First-principles data

GaN (10-10) surface, otherwise clean, reaction NH3(g) + CH3* → NH2* + CH4(g) (exchange with a surface group; the molecule's H atom bonds to the surface group's C atom, and the rest of the molecule stays on the surface) at a surface Al atom next to N, H on an adjacent N, 1.32 nm² surface cell / ωB97M-V//r2SCAN+rVV10 (remark: not checked against measurements) / activation barrier (from the adsorbed state): 1.47 eV / transition-state energy (relative to the separated reactants): -0.23 eV / reverse barrier (from the adsorbed products): 0.90 eV
(8 -9 1 12)/(3 2 -5 -18) asymmetric grain boundary (64°) in hcp Ru / PBEsol + Landauer transport (remark: the same calculation in r2SCAN missed its lab check; a form of nearly equal energy has another resistance) / specific resistance: 0.692 fΩ m² / mean electron reflection probability (incident from the (8 -9 1 12) grain): 53.4 % / mean electron reflection probability (incident from the (3 2 -5 -18) grain): 55.2 % / Landauer conductance per area: 0.7850 ×10¹⁵ S/m²
breakdown of the cyclopentadienyl complex Al(N(CH3)2)2(Cp) into Al(N(CH3)2)(Cp) and N(CH3)2 (all adsorbed) on the aluminum/cobalt-terminated (110) face of CoAl / RPBE//rev-vdW-DF2 (remark: this method puts whole depositions too far uphill; the program warned about an electronic state) / reaction energy (each species adsorbed separately): -0.17 eV
C (Fd-3m), W on C's site, charge +1, 1 unpaired electron / HSE (remark: rough, as its electronic state depends on the k-points; the force constants are rough) / on-site force constant of W (softest direction): 45.5 eV/Å² / on-site force constant of W (intermediate direction): 49.3 eV/Å² / on-site force constant of W (stiffest direction): 56.9 eV/Å²
polar orthorhombic (Pca21) ZrO2 with Ge on 6.25% of the cation sites, clamped to the polar phase's (001) plane at -3% biaxial strain, in its own lowest orientation, one quasi-random Zr30Ge2O64 cell / r2SCAN+rVV10 (remark: not checked against measurements) / energy relative to the polar Pca21 film: -52.0 meV per formula unit
hexagonal Laves phase ReBe2 / r2SCAN + SOC + Boltzmann transport (remark: the same calculation in r2SCAN missed its lab check) / electron mean free path at 295 K, as ρλ over the phonon-limited resistivity (along a): 6.02 nm / electron mean free path at 295 K, as ρλ over the phonon-limited resistivity (along c): 6.09 nm / current-weighted electron mean free path at 295 K (along a): 6.42 nm / current-weighted electron mean free path at 295 K (along c): 6.68 nm
SiCl2CH3* → SiClCH3* + Cl* on Si-terminated TiSi(210) (b < c < a) / harmonic transition-state theory on RPBE//rev-vdW-DF2 / log10 of the forward rate constant in s⁻¹ (200 °C): 11.9 / log10 of the forward rate constant in s⁻¹ (300 °C): 12.1 / log10 of the forward rate constant in s⁻¹ (400 °C): 12.3 / log10 of the backward rate constant in s⁻¹ (300 °C, per site at unit coverages): 10.7
gaseous SnCl3(thf), name: trichloro(tetrahydrofuran)tin / ωB97M-V//ωB97X-D3(BJ) (remark: not checked against measurements) / adiabatic ionization energy: 6.72 eV
additional O atom in a-W2C, averaged over supercells, no ZPE correction / RPBE on rescaled r2SCAN geometries (remark: not checked against measurements; an unconverged hop may be higher; for H in metallic glasses such barriers are mostly above the measured ones; a learned potential made the glass) / activation energy of permeation (per atom, from triplet O2 gas): 0.74 eV / activation energy of diffusion: 2.27 eV
bare platinum(111), bis(cyclopentadienyl)dimethylhafnium adsorbed, cell footprint 1.07 nm² / RPBE//r2SCAN+rVV10 (remark: not checked against measurements; a lower, reacted state exists; its electronic state is in doubt) / molecular adsorption energy (negative if bound): 0.80 eV
cadmium telluride (CdTe) (F-43m), shear displacement of 1/6[11-2] across the (111) slip plane, glide-set slip / PBEsol on r2SCAN geometries (remark: not checked against measurements) / unstable stacking fault energy (relaxed only along the normal): 541 mJ/m² / fault energy after the whole slip (relaxed only along the normal): 13.7 mJ/m²
TiN(111), with a full layer of NH in the places of the next N, MoO2Cl2 adsorbed, 0.93 nm² cell / transition-state theory on optB88-vdW//r2SCAN+rVV10 (remark: not checked against measurements; crowded by its periodic images; the adsorbed molecule is an ion) / Arrhenius activation energy of molecular desorption (250 °C): 0.97 eV / log10 of the rate constant of molecular desorption in s⁻¹ (150 °C): 4.4 / log10 of the rate constant of molecular desorption in s⁻¹ (250 °C): 6.7 / log10 of the rate constant of molecular desorption in s⁻¹ (350 °C): 8.2 / log10 of the rate constant of molecular desorption in s⁻¹ (450 °C): 9.2
O⁺ fragment ion production via e⁻ + GeOCl → GeCl + O⁺ + 2e⁻ in the gas phase / B2GP-PLYP-D3(BJ)//ωB97X-D3(BJ) (remark: not checked against measurements) / thermochemical threshold energy at 0 K: 17.51 eV
isolated neutral Tc–Tl diatomic system, lowest-energy electronic solution found, vs. two non-interacting atoms / scalar-relativistic LDA (remark: not checked against measurements) / interaction energy (0.4 Å apart): 7878.6 eV / interaction energy (0.45 Å apart): 5493.0 eV / interaction energy (0.5 Å apart): 3932.1 eV / interaction energy (0.6 Å apart): 2165.2 eV / interaction energy (0.7 Å apart): 1256.1 eV / interaction energy (0.8 Å apart): 740.9 eV
4H-silicon carbide, B_C, 4H polytype, charge +1, spin 1, on the quasi-cubic site of C, about Cs symmetry, nucleus: Si with 4 C at 1.88 to 1.90 Å, 3.21 Å from the atom with the most spin / HSE (remark: the ground state is unsure) / net spin on the atom (in its Voronoi cell): 0.008 electrons / net s spin on the atom (in its PAW sphere): -0.001 electrons / net p spin on the atom (in its PAW sphere): 0.008 electrons / net d spin on the atom (in its PAW sphere): 0.003 electrons
In-Zn-O in the amorphous phase (In:Zn at. ratio 1:1), Zn atom (bonded to 5 O at 1.97 to 2.37 Å), no defects, quench #4 / r²SCAN (remark: such values missed their lab check; a learned potential made the glass) / quadrupole coupling C_Q of ⁶⁷Zn: 13.0 MHz / field-gradient asymmetry η: 0.34